First-principles data

Calculations on LuOCl (space group R-3m) with hybrid DFT (HSE06) yield a calculated band gap of 6.06 eV.
With hybrid DFT (HSE06), we obtain for CaPa2MoO8 (space group Cmmm) a calculated band gap of 1.68 eV.
Calculations on InGaTeSe (space group P3m1) with hybrid DFT (HSE06) yield a calculated band gap of 0.54 eV.
Calculations on tetragonal HfZnGe (space group No. 139) with DFT (r2SCAN) yield a calculated band gap of 0.00 eV.
Calculations on Tl3CePm2S6 (space group C2/m) with hybrid DFT (HSE06) (remark: 4f levels left out) yield a calculated band gap of 2.30 eV.
Calculations on hexagonal CsRbY₂S₄ (space group No. 187) with hybrid DFT (HSE06) yield a calculated band gap of 3.22 eV.
Calculations on Na3(SeO4)F (space group P-43m) with hybrid DFT (HSE06) yield a calculated band gap of 6.21 eV.
With hybrid DFT (HSE06), we obtain for orthorhombic CuHg₂InS₄ (space group No. 31) a calculated band gap of 0.72 eV.
With hybrid DFT (HSE06), we obtain for tetragonal Pd₁₄BiSb (space group No. 123) a calculated band gap of 0.00 eV.
Calculations on tetragonal Cs₂PaI₅Cl (space group No. 107) with hybrid DFT (HSE06) yield a calculated band gap of 3.25 eV.
With hybrid DFT (HSE06), we obtain for monoclinic Tl₂Ba₄O₆(CO₃) (space group No. 8) a calculated band gap of 2.72 eV.
With hybrid DFT (HSE06), we obtain for tetragonal Ag₃Au₄In (space group No. 139) a calculated band gap of 0.00 eV.
With DFT (r2SCAN), we obtain for orthorhombic La₆Cu₅Al (space group No. 65) a calculated band gap of 0.00 eV.
Calculations on triclinic ZnFe(CO₃)₂ (space group No. 2) with hybrid DFT (HSE06) yield a calculated band gap of 3.96 eV.
With hybrid DFT (HSE06), we obtain for monoclinic La₄BBr₅ (space group No. 12) a calculated band gap of 0.00 eV.
With hybrid DFT (HSE06), we obtain for monoclinic Na₅GeP₃ (space group No. 14) a calculated band gap of 1.75 eV.